Computed values

When MgZn2Cl6 (C2/m) is calculated with PET-OMat-S+D3(BJ) (machine-learned potential), the formation energy is -1.61 eV per atom. When Si5C (I-4m2) (at 5 GPa) is calculated with DFT (PBEsol), the DOS near EF (about ±0.2 eV) is 0.074 states/eV per atom.